DFT results

TaCo3Si5 (I-4m2) by DFT (PBEsol) (remark: without LO-TO splitting) -> highest optical phonon frequency at Γ 396 cm⁻¹
Sn2ZnN (P63/mmc), on the lattice of Ti2ZnN by PET-OMat-S (machine-learned potential) -> second-order elastic constant C44 74.12 GPa, VRH Poisson's ratio 0.409, aggregate compressional wave velocity V_P 5.883 km/s, aggregate shear-wave velocity V_S 2.305 km/s, Debye temperature derived from elastic moduli 328.6 K
Al5P2AsSb2 (Imm2), pressure: 3 GPa by DFT (PBEsol) -> theoretical smallest direct gap 0.760 eV
IrPdGe (P4/nmm), -1% biaxial strain in the (100) plane by DFT (r2SCAN) -> cell volume per atom 15.7 A^3/atom
MnBeSe2 (P-4m2), spins up-up-down by EV93 -> magnetic moment 0.42 μ_B/atom
Ta4Nb3W (P4/mmm) by DFT-LDA (remark: doubtful: it includes the strain energy of another functional's geometry) -> formation energy per atom -0.01 eV/atom
CH7P7O4 (Pc), pressure: 1.5 GPa by DFT-LDA (remark: doubtful) -> direction-averaged hole mass m_h (harmonic mean) 1.286 m₀
Mo2CrRhN (P4/mmm) by DFT (PBEsol) -> cell volume per atom 12.4 A^3/atom
Co4Pd3Ni (Immm) by DFT (r2SCAN) -> D(E) averaged from about 0.2 eV below to about 0.2 eV above E_F 0.698 states/eV per atom, spin polarization around the Fermi energy -69.73 %, largest on-site spin moment 2.076 μB
Bi2InSe4Cl (C2/m) by r²SCAN0 -> theoretical smallest direct gap 2.845 eV
Sc2Y2GaN5 (R-3m) by r²SCAN+rVV10 -> direction-averaged hole mass m_h (harmonic mean) 0.560 m₀
NaNbI5Cl (P1) by DFT (PBEsol) -> crystal density 4.553 g cm⁻³, average nearest-neighbor distance 2.655 Å, lattice parameter a 7.106 Å, b-axis length 7.261 Å, c-axis lattice parameter 7.446 Å, avg. NN distance at the Na site (11 neighbors) 3.690 Å
KAgO2 (Cmcm) by SevenNet-l3i5 (machine-learned potential) -> cell volume per atom 20.2 A^3/atom
TiRh (P4/mmm) by hybrid DFT (HSE06) (remark: doubtful: the average over energy may be far from the value at the Fermi level itself, and can even change the other way) -> D(E) averaged from about 0.2 eV below to about 0.2 eV above E_F 0.744 states/eV per atom
La7YO12 (Pm), -1.6% (001) biaxial strain by PET-OMat-S (machine-learned potential) -> total energy per atom referenced to zero strain 4.850 meV/atom, mean biaxial stress (tension positive) -3.151 GPa
Ag12In3Bi (Im-3m), -3.6% uniaxial strain along [001] by DFT (r2SCAN) -> total energy per atom referenced to zero strain 0.628 meV/atom, axial stress under uniaxial loading (tensile positive) -0.178 GPa
Ba3CaRh2O8 (P-3m1) by DFT (PBEsol) -> D(E) averaged from about 0.4 eV below to about 0.4 eV above E_F 0.470 states/eV per atom, spin polarization around the Fermi energy 15.92 %, largest on-site spin moment 0.407 μB
ScB3N4 (Cm) by SOGGA -> theoretical E_gap 1.05 eV
TiPt2S2Se4 (P-3m1) by GFN1-xTB (tight binding) (remark: doubtful: it relaxed to a cell whose proportions differ from the given one's by over 8%; without LO-TO splitting) -> highest optical phonon frequency at Γ 274 cm⁻¹
Ni2GeO4 (Fd-3m), at 2.5 GPa by PBEsol+DMFT -> largest local d moment surviving at long times in the paramagnet 1.871 μB, instantaneous d-shell moment (maximum over sites) 1.905 μB
ZrVSe4 (P2/m) by PBEsol+SOC -> magnetic moment 0.19 μ_B/atom
Ti2ZrMoSe8 (C2/m) by hybrid DFT (HSE06) -> D(E) averaged from about 0.4 eV below to about 0.4 eV above E_F 0.188 states/eV per atom, spin polarization around the Fermi energy 65.60 %, largest on-site spin moment 1.773 μB
MnSnGe (I4mm) by SCAN+rVV10 -> formation energy per atom 0.14 eV/atom
PbB2Te4 (I422) by hybrid DFT (HSE06) (remark: doubtful) -> CBM effective mass 0.41 m₀